Calculated properties

hexagonal LiMgSb (P63mc); r²SCAN+rVV10 with independent particles and r²SCAN+rVV10's gap; ion-clamped dielectric constant within the independent-particle approximation (IPA) 9.24; polarization anisotropy of the absorption onset 0.30 eV